DFT results

## LaAg3Al intermetallic (I4mm), (100) facet, film thickness 6.4 Å
HSE results
remark: doubtful
DOS within ~0.2 eV of EF: 0.566 states/eV per atom

## Rh2Ni3, (0001) film, about 10 Å thick ({111} on the underlying cubic axes), with Co for the outermost Ni
LDA results
WF: 5.30 eV